First-principles data

When ScNi5B2 (space group Immm) is calculated with r2SCAN, the Sc-3d N(EF) per eV per Sc atom is 0.66, the Ni-3d N(EF) per eV per Ni atom is 0.56 and the B-2p N(EF) per eV per B atom is 0.30.

When AgRuO4 (space group P-1) is calculated with r2SCAN, the mean Ru spin magnetic moment including the spin polarization it induces is 1.16 Bohr magnetons.

We ran r2SCAN+rVV10 on C₁₄H₁₁ClF₃N (space group No. 2) and found that its incompressibility is 13 GPa.

We ran r2SCAN on Y₃Cu₂Sn₄ (space group No. 12) and found that its density of states at the Fermi level with spin-orbit coupling is 0.39 per eV per atom.

When Ti₆InBi (space group No. 200) is calculated with r2SCAN (remark: metallic, and in good metals electrons carry most of the heat), the B/G ratio is 1.77, the speed of sound (longitudinal) is 5.29 km s⁻¹, the shear wave velocity is 3.00 km s⁻¹, the mean sound velocity vm is 3.33 km s⁻¹, the Debye temperature is 374 K and the κ_min is 0.89 W m-1 K-1.

When Hf3TiRh2 (space group P4/mmm) is calculated with r2SCAN, the volume is 18.0 Å^3/atom.

When ZrPtCuAl (space group No. 216) is calculated with HSE06, the calculated band gap is 0.00 eV.

We ran r2SCAN+rVV10 on Ag₂ReBr₆ (space group No. 148) and found that its Re-projected spin moment magnitude from a calculation with spin-orbit coupling is 1.88 Bohr magnetons.

We ran r2SCAN on Sc₆MgSn (space group No. 123) and found that its unscreened Drude plasma energy is 2.70 eV, its smallest principal value of unscreened ħω_p is 2.36 eV, its lowest plasmon excitation energy is 13.20 eV, its plasmonic FOM (−Re ε/Im ε) at 633 nm is 0.27, its solar absorptivity of the opaque material is 44 % and its luminous transmittance of a 10 nm thick film is 39 %.

We ran r2SCAN on Li4Mg2HgTl (space group P-4m2) and found that its ε′(633 nm) is -4.3 and its imaginary relative permittivity (2nk) at 633 nm is 2.5.

We ran r2SCAN+U on TlMnF₄·H₂O (space group No. 15) and found that its Mn-projected spin moment magnitude from a calculation with spin-orbit coupling is 3.26 Bohr magnetons.

When Mg₅Ag₂Ga₂ (space group No. 12) is calculated with r2SCAN, the ε′(633 nm) is -12 and the imaginary relative permittivity (2nk) at 633 nm is 29.

When Eu4Mg3H14 (space group P-62m) is calculated with r2SCAN, the closest Mg–H contact distance is 1.87 Å and the closest Eu–H contact distance is 2.37 Å.

When EuAu₂GaAl (space group No. 129) is calculated with r2SCAN, the density of states at the Fermi level is 0.63 per eV per atom.

When Rb₂Ca₂AsP (space group No. 99) is calculated with r2SCAN+rVV10 shifted to the HSE06 gap, the n(0) is 2.33, the high-frequency relative permittivity is 5.43, the index of refraction n for 589 nm light is 2.63, the double refraction at long wavelengths is 0.017, the birefringence (λ = 589 nm) is 0.006 and the direct absorption onset at α = 1 μm⁻¹ is 2.56 eV.

When Nb2Rh9Cu (space group P4/mmm) is calculated with r2SCAN, the occupation n_4d per Nb atom is 4.0, the centroid of the occupied Nb 4d PDOS (EF = 0) is -3.23 eV, the occupation n_4d per Rh atom is 8.2, the centroid of the occupied Rh 4d PDOS (EF = 0) is -2.90 eV, the occupation n_3d per Cu atom is 9.7 and the centroid of the occupied Cu 3d PDOS (EF = 0) is -2.57 eV.

When Y₃ScC₂Te₂ (space group No. 156) is calculated with r2SCAN, the closest Sc–C contact distance is 2.49 Å, the closest Y–C contact distance is 2.54 Å, the closest Sc–Te contact distance is 2.96 Å and the closest Y–Te contact distance is 3.11 Å.

We ran r2SCAN on Cs₂SrCd₂O₄ (space group No. 12) and found that its mean Cs Bader volume is 34.7 Å³, its mean Sr Bader volume is 17.1 Å³, its mean Cd Bader volume is 19.8 Å³ and its mean O Bader volume is 16.4 Å³.

When SnAs (space group I4mm) is calculated with r2SCAN+rVV10, the volume is 24.6 Å^3/atom.

We ran r2SCAN on V₄W (space group No. 166) (remark: metallic, and in good metals electrons carry most of the heat) and found that its electronic thermal conductivity from the Wiedemann–Franz law at 300 K is 33 W m-1 K-1, its B/G ratio is 3.22, its speed of sound (longitudinal) is 5.31 km s⁻¹, its shear wave velocity is 2.49 km s⁻¹, its mean sound velocity vm is 2.80 km s⁻¹, its Debye temperature is 348 K and its κ_min is 0.99 W m-1 K-1.

We ran r2SCAN on Tl2TiCl2F4 (space group C2/m) and found that its energy above the hull (EAH) is 29 meV/atom, its cohesive energy (E_coh) is 4.19 eV/atom, its crystallographic density Dx is 5.45 g/cm^3 and its formation energy E_f calculated with spin–orbit coupling (SOC) is -2.484 eV/atom.

When KBiGeS₄ (space group No. 14) is calculated with r2SCAN shifted to the HSE06 gap+SOC, the refractive index at 589 nm for light polarized nearly perpendicular to the ab plane is 2.74, the index of refraction along b at a wavelength of 589 nm is 2.97 and the real part of the refractive index at 589 nm with the electric field 8° off the a axis is 3.01.

When LiSrBiCl₆ (space group No. 163) is calculated with r2SCAN+rVV10, the volume is 27.1 Å^3/atom.

We ran r2SCAN on V₄FeRu (space group No. 123) and found that its mean Fe spin magnetic moment including the spin polarization it induces is 1.97 Bohr magnetons.